DFT results

| Formula | System | Theory | Remark | Base-10 logarithm of the reactive sticking coefficient, 400 °C |
|---|---|---|---|---|
| clean (100)-oriented TiN surface | reaction [C3H4F3S]* + MoCl5 → Cl* + [C3H4F3S]MoCl4 at a full inhibitor layer of CF3C2H4SH (bound by CF3C2H4SH → C3H4SF3* + ½ H2; 5.6 per nm²), less one molecule per cell,, 1.78 nm² cell, gas at 10 Pa | transition-state theory on rev-vdW-DF2//r2SCAN+rVV10 | not checked against measurements; from a constrained structure, not a true saddle; the top may be a constrained point on the way into the layer; with estimated vibrations | -14.9 |